Calculated properties

| crystal | theory | W Hirshfeld charge (product) [e] |
|---|---|---|
| the gas-phase addition WO2Cl2 + H2S → WO(OH)(SH)Cl2 | ωB97X-D3(BJ) | 0.70 |